Simulation summary

Crystal & Symmetry & System & Functional & Result \\
\hline
cubic TiRuRhSn & F-43m, No. 216 & - & r2SCAN & DOS(EF) (with SOC) 0.48 per eV per atom \\
triclinic La2ZnMoO6 & P-1, No. 2 & - & r2SCAN+U & B/G ratio 3.04; compressional wave velocity 5.69 km/s; transverse sound velocity 2.72 km/s; mean sound velocity vm 3.06 km/s; T_Debye 389 K; glass limit of κ_lat 1.1 W/mK \\
tetragonal Ra3OsO6 & I4/m, No. 87 & - & HSE06 & calculated Eg^dir 1.04 eV \\
orthorhombic La2Pd5Sn3 & Ibam, No. 72 & - & r2SCAN & nearest-neighbour Pd–Sn distance 2.59 Å; nearest-neighbour La–Pd distance 3.13 Å \\
orthorhombic LiTa2SbO8 & Cmmm, No. 65 & 121Sb Mössbauer resonance & r2SCAN & δIS (Sb, rel. to InSb) 8.68 mm/s; Sb Mössbauer quadrupole coupling constant e²qQ -5.51 mm/s; Vzz(Sb) 12.6 ×10²¹ V/m²; EFG asymmetry (Sb) 0.06 \\
hexagonal WAl2 & P6422, No. 181 & - & r2SCAN & g(EF) 0.73 per eV per atom \\
monoclinic MnInF5 & C2/c, No. 15 & - & r2SCAN+U & ΔE to next VB (same spin) 0.85 eV \\
rhombohedral Rb2Co3AcF12 & R-3, No. 148 & - & r2SCAN+U & nearest-neighbour Co–F distance 1.95 Å; nearest-neighbour Ac–F distance 2.54 Å; nearest-neighbour Rb–F distance 2.71 Å \\